| compound | symmetry | case | method | remark | result |
|---|---|---|---|---|---|
| 4H-SiC | P63mc | Al on Si's site, in its lowest form at each charge | HSE06 | not checked against measurements | ΔE^f (q = 0, hydrostatic, ΔV/V$_{0}$ = -1.5%) 79 meV; ΔE^f (q = 0, hydrostatic, ΔV/V$_{0}$ = +1.5%) -78 meV; formation enthalpy change of the defect in charge state 0 with -2% equibiaxial strain in the (001) plane 108 meV; change in defect formation energy at -1% strain under uniaxial stress along [100] for charge state 0, most favorable orientation -31 meV; change in defect formation energy at +1% strain under uniaxial stress along [100] for charge state 0, most favorable orientation -73 meV |
| bare Si(100) slab with p(2×2) dimer buckling | - | Al atom (bonded to 3 N, and to Si of the surface) of intact adsorbed Al(NMe2)3, adsorbate coverage of 0.85 per nm² | HSE06 ΔSCF on r2SCAN+rVV10 geometries | not checked against measurements | core-level Al 2p3/2 binding-energy shift (relative to Al bonded to 3 N in gaseous Al(NMe2)3) 0.36 eV |
| low quartz (SiO$_{2}$) | - | $\mathrm{C_{O}}$–$\mathrm{P_{Si}}$ complex, charge +1, spin 1, about C1 symmetry, nucleus: O with 2 Si at 1.61 to 1.62 Å, 2.7 Å from the atom with the most spin | HSE06 | - | PAW-sphere p spin population of the atom 0.025 electrons |
| H_i point defect near the interface of a-SiO$_{2}$ on a-InGaZnO$_{4}$ | - | 5.3 Å from interface 1 in a-InGaZnO$_{4}$, bonded to 1 O for q = +1 and to 1 Ga for q = -1 | HSE06 | one site in one model; one charge is only metastable; the glass itself may hold the carrier; this method missed its lab check; includes rebonding | mass-weighted distortion ΔQ (+1/-1) 17.9 amu^½ Å |
| splitting of CCCHCHCHCC* into co-products CHCHCC* and CHCC* on the (110) face of molybdenum | - | - | harmonic transition-state theory on r2SCAN+rVV10//rev-vdW-DF2 | the same calculation in rev-vdW-DF2 missed its lab check on barriers | log10 of the forward rate coefficient in s⁻¹ at 200 °C 1.8; log10 of the forward rate coefficient in s⁻¹ at 300 °C 3.8; log10 of the forward rate coefficient in s⁻¹ at 400 °C 5.2; log10 of the reverse rate constant in s⁻¹ at 300 °C, per site at unit coverages 0.4 |
| a shorted capacitor of tetragonal (P4mm) PbTiO3 (001) between Al(001) electrodes | - | 17 cation planes thick, ending in PbO, fcc Al strained to fit the film, abrupt single-domain model | r2SCAN+rVV10 | not checked against measurements | out-of-plane strain at the film center relative to bulk with the same in-plane lattice parameters -0.3 %; mean out-of-plane polar cation–anion displacement δ$_{z}$ in the bulk crystal 0.41 Å |
| N adatom on a freestanding h-BN monolayer | - | - | HSE06 | not checked against measurements | binding energy of the free neutral atom to the sheet (positive if bound) 0.14 eV |
| ($\bar{1}$11)-oriented β-ZrF$_{4}$ surface | - | reaction Zr(CH3)3* + F* + Al(CH3)3(g) → Zr(CH3)4* + AlF(CH3)2(g) at a top Zr atom (originally bonded to 6 F), 1.80 nm² slab cell | rev-vdW-DF2//r2SCAN+rVV10 | not checked against measurements | reaction energy of the ligand's uptake 1.29 eV |
| clean MgO(100) surface | - | Cl atom (bonded to Al, and to Mg of the surface) of intact adsorbed AlMe2Cl, adsorbate coverage of 0.71 per nm² | r2SCAN ΔSCF on r2SCAN+rVV10 geometries | its lab check passed, but had no case like this | Cl 2p3/2 binding energy (referenced to the vacuum level of the adsorbate-free surface, calibrated to one measured line) 203.35 eV |
| C$_{6}$H$_{6}$ adsorbate layer on the Si termination of hexagonal MoSi$_{2}$(10$\bar{1}$1) | - | slab cell with a surface area of 1.78 nm² | optB88-vdW//rev-vdW-DF2 | not checked against measurements | E$_{ads}$ per adsorbate at 0.6 nm⁻² (average, negative = bound) -0.60 eV; E$_{ads}$ per adsorbate at 1.1 nm⁻² (average, negative = bound) -0.61 eV; E$_{ads}$ per adsorbate at 1.7 nm⁻² (average, negative = bound) -0.63 eV; E$_{ads}$ per adsorbate at 2.2 nm⁻² (average, negative = bound) -0.65 eV; E$_{ads}$ per adsorbate at 2.8 nm⁻² (average, negative = bound) -0.63 eV; E$_{ads}$ per adsorbate at 3.4 nm⁻² (average, negative = bound) -0.64 eV |
| VN | P$\bar{6}$m2, no. 187 | neutral point defect $\mathrm{Vac_{N}}$ | RPBE on r2SCAN geometries | not checked against measurements | formation energy referenced to N$_{2}$ 2.97 eV |
| monoclinic HfO2 | P21/c | Na on Hf's site, net spin 0 μB at charge -1 and 1 μB at charge -2 | DD-r2SCAN | one charge is never the lowest (negative U) | (2-/-) charge transition level above the VBM 1.90 eV; (2-/-) charge transition level below the CBM 4.68 eV |
| O-deficient monoclinic Hf$_{0.5}$Zr$_{0.5}$O$_{2}$ (P21/c) with 1.56% of O sites vacant and uncompensated | - | fully relaxed Hf$_{16}$Zr$_{16}$O$_{63}$ supercell, one special quasi-random structure | r2SCAN | not checked against measurements | tr(ε^S)/3 (static, relative) 18.8; mean electronic dielectric constant 4.87; lowest principal low-frequency permittivity at constant strain, electronic plus ionic 15.4; ε$_{2}$^S (static, ε$_{1}$^S ≤ ε$_{2}$^S ≤ ε$_{3}$^S, principal values) 19.5; largest eigenvalue of the static dielectric tensor at fixed strain 21.5 |
| binding of C$_{2}$H$_{8}$N$_{2}$ to [Fe(C$_{2}$H$_{9}$N$_{2}$)(OH)(H$_{2}$O)$_{4}$]³⁺ in water to give [Fe(C$_{2}$H$_{8}$N$_{2}$)$_{2}$(H$_{2}$O)$_{2}$]³⁺ and 3 H$_{2}$O | - | ligand, in any protonation state: ethylenediamine | ωB97M-V/C-PCM//B3LYP-D4 with no outer waters | the same calculation in ωB97M-V/SMD missed its lab check | log stability constant (log₁₀ K) at 25 °C 11.3 |
| clean Rh(111) surface | - | O atom (bonded to Ru, and to 2 Rh of the surface; one of 2 alike) of intact adsorbed RuO4, adsorbate coverage of 1.01 per nm² | PBEsol ΔSCF on r2SCAN+rVV10 geometries | not checked against measurements; partly dissociated, with a bond stretched by over 18%; at best metastable, as a reacted form is lower | O 1s core-electron binding energy shift (ΔCEBE) relative to O bound to Ru in an isolated RuO$_{4}$ molecule once the adsorbate-free substrate's work function is added -4.19 eV |
| amorphous In-Zn mixed oxide with a molar In-to-Zn ratio of 1:3 | - | In atom (bonded to 6 O at 2.13 to 2.25 Å), undefected host, quenched structure no. 1 | LAK on r2SCAN geometries | such values missed their lab check, which had only other elements; a learned potential made the glass | nuclear quadrupole interaction constant C_Q(¹¹⁵In) 65 MHz |
| a-Al$_{2}$O$_{3}$ (7.2 OH/nm²) | - | imidazole adsorbed, in-plane cell area 1.11 nm² | rev-vdW-DF2//r2SCAN+rVV10 | not checked against measurements; one patch of a glass that a learned potential made; the slab has a lower form | energy of molecular adsorption, with negative values meaning bound -1.46 eV |
| PSG with a 1:8 P:Si atomic ratio (modeled as Si$_{32}$P$_{4}$O$_{74}$) | - | reaction P-O + HCl → P-Cl + H-O of one molecule with one P-O bond, local environment of one typical 1.57 Å bond: 4 O around the attacked P, 1 P and 1 Si around the departing O, with a 134° bond angle at the latter | rev-vdW-DF2 on r2SCAN+rVV10 geometries | the same calculation in r2SCAN+rVV10 missed its lab check on reaction energies; the glass is a bond-switching model | product-state energy with the free molecule plus empty glass as the zero of energy (negative = more stable) 0.54 eV |
| freestanding (100)-oriented ZrO$_{2}$ thin film 6 cation layers thick, cut from the ferroelectric orthorhombic Pca2_1 phase | - | polar axis c, 1×2 cell, bare, doped with 1 Al for Zr and 1 interstitial H per 51 Å² cell, dopants in the outermost cation layer | one-shot HSE06 on r2SCAN+rVV10 orbitals and geometries | not checked against measurements; the doped film is only metastable | solution energy E$_{sol}$ of Al from corundum and H$_{2}$O, with release of monoclinic ZrO$_{2}$ -1.047 eV per Al |
| structurally rearranged NH$_{2}$- and NH-functionalized amorphous Si$_{3}$N$_{4}$ that has adsorbed 5.2 HF molecules per square nanometer | - | 1.16 nm² slab cell | r2SCAN+rVV10 | a rebuilt layer, which a real surface needn't reach; from a provisional projection; one patch of a glass that a learned potential made | bond-averaged F-Si ICOHP for added F atoms with Si coordination number 1 -8.40 eV; average F–Si ICOBI of added F atoms coordinated to 1 Si 0.61 |
| hydroxylated m-ZrO$_{2}$($\bar{1}$11) slab carrying 4.5 bridging OH per nm² | - | MoO2Cl2 adsorbed on a full inhibitor layer of trimethoxy(propyl)silane (bound by Si(nPr)(OMe)3 + H* → SiC5H13O2* + CH4O; 2.3 per nm²), less one molecule per cell,, A = 1.33 nm², P = 10 Pa | transition-state theory on r2SCAN+rVV10 | not checked against measurements; with estimated vibrations | log10 of the equilibrium fractional coverage by the intact molecule at 400 °C, ignoring reactions 0.0 |
| a-InGaZnO$_{4}$ | - | Zn atom (bonded to 4 O; 3.23 Å from the defect) at interstitial H (charge +1; as a hydroxyl; nearest metals Zn at 2.3 Å, Ga at 2.4 Å, Zn at 2.8 Å, In at 3.0 Å and Ga at 3.1 Å) | r2SCAN | such values missed their lab check; a learned potential made the glass; the structure isn't a minimum in HSE06; includes a lasting rearrangement of the glass; the sign means little, as η is near 1 | ⁶⁷Zn quadrupole coupling C_Q (eQV_zz/h) -10.3 MHz; EFG asymmetry parameter η 0.93 |
| amorphous In-Ga-Zn oxide (In:Ga:Zn = 5:1:6) | - | O atom (bonded to 1 In and 3 Zn; 2.81 Å from the defect) at interstitial H (charge -1; as H on metal; nearest metals Zn at 1.9 Å, In at 2.0 Å, In at 2.2 Å, Zn at 3.2 Å and Ga at 3.3 Å) | LAK on r2SCAN geometries | such values missed their lab check; a learned potential made the glass; usually not the lowest form at this charge; the sign means little, as η is near 1 | C_Q(¹⁷O) 1.85 MHz |
| gas-phase DI channel e⁻ + SiF(NH$_{3}$) → 2e⁻ + Si(NH$_{3}$)⁺ + F | - | - | r2SCAN-D4//ωB97X-D3(BJ) | not checked against measurements | thermodynamic threshold (T = 0 K) 12.44 eV |
| amorphous Si$_{40}$O$_{70}$ cell representing SiOₓ at x = 1.75 | - | reaction Si-Si + HF → Si-F + H-Si of one molecule with one Si-Si bond, at one representative 2.32 Å bond, attacked Si coordinated to 3 O and 1 Si, leaving Si coordinated to 2 O and 2 Si at 106°, 106° and 117° to that bond | r2SCAN+rVV10 | the glass is a bond-switching model; other bonds change too | ZPE of the transition state minus that of the free gas and the empty glass -0.03 eV |
| 3C-SiC:In (F-43m, [In] = 3.0×10²¹ cm⁻³, 6.25% of Si sites) | - | neutral dopants on a regular lattice, r2SCAN cell of the dopant-free crystal, SOC off | r2SCAN | not checked against measurements | Fermi level depth below the valence band maximum (undoped host, rigid-band approximation, same hole concentration) 0.263 eV; Fermi-level density of states N(E$_{F}$) for the same number of holes in rigid host bands 1.6e+22 per eV per cm³ |
| loss of H from cyclo[CH$_{2}$CHCHCHCHCH](a) to yield C$_{6}$H$_{6}$(a) + H(a) on Ni(111) | - | - | rev-vdW-DF2 | - | C–H distance in the transition state, breaking bond 1.47 Å; magnitude of the TS imaginary frequency with the slab atoms held fixed 962 cm⁻¹; total net Bader charge of the adsorbed species in the TS geometry -0.34 e; E$_{ZPE}$(TS) − E$_{ZPE}$(IS) -0.13 eV |
| fragmentation of the cyclic adsorbate C(CH$_{3}$)(SiCl)CHCHCHCH into methyl-Cp and SiCl adspecies on the silicon-terminated (011) facet of PtSi in the b < a < c setting | - | - | RPBE//rev-vdW-DF2 | not checked against measurements; the surface itself rearranges | surface reaction energy ΔE, each adsorbate in its own cell -0.13 eV |
| reaction W((CH3)3CN)2(N(CH3)2)2* + O* → W(CH3C(CH2)(CH3)N)((CH3)3CN)(N(CH3)2)2* + OH* on W(110) | - | - | harmonic transition-state theory on r2SCAN+rVV10//rev-vdW-DF2 | the same calculation in rev-vdW-DF2 missed its lab check on barriers | base-10 logarithm of the per-site forward rate constant in s⁻¹ at 200 °C and unit coverages -2.4; base-10 logarithm of the per-site forward rate constant in s⁻¹ at 300 °C and unit coverages 0.2; base-10 logarithm of the per-site forward rate constant in s⁻¹ at 400 °C and unit coverages 2.0; log10 of the reverse rate constant in s⁻¹ at 300 °C, per site at unit coverages 5.3 |
| c-CCCCH(O)CH/Ru(10$\bar{1}$5) | - | - | r2SCAN+rVV10//rev-vdW-DF2 | the same calculation in rev-vdW-DF2 missed its lab check | E$_{form}$ (ref. H$_{2}$O(g), CH$_{4}$(g), H$_{2}$(g)) 6.31 eV |
| oxidation of the Si–C bond in low-k OSG (modeled as a SiF$_{3}$-CH$_{3}$ cluster) by H$_{2}$SO$_{5}$ in water | - | 3 additional explicit water molecules, 1 M preassociated etchant, stepwise oxidation | B3LYP-D4/C-PCM | this method missed its lab check; B3LYP-D4 and ωB97M-V disagree, so the saddle may be misplaced | Gibbs free energy increase at 25 °C between the two points that define the ωB97M-V barrier 124.9 kJ mol⁻¹ |
| the reactant complex of the gas-phase reaction Si(CH3)3(NHSi(CH3)3) + Si(O)(OSiH3)2 → Si(CH3)3(NHSi(OSiH3)2(OSi(CH3)3)) | - | singlet; second reactant: a molecular model of a silanone, which is an Si=O; surface modeled: silica | PBE0-D3(BJ)//ωB97X-D3(BJ) | not checked against measurements | relative enthalpy at 298 K (vs. separated reactants) -155.6 kJ mol⁻¹ |